Computed values

When S₄TlV₂ (space group Imm2) is calculated with r2SCAN, the E_f is -0.99 eV per atom.
When CeCu₃Ir₄O₁₂ (space group Im-3) is calculated with r2SCAN+U, the E_f is -1.27 eV per atom.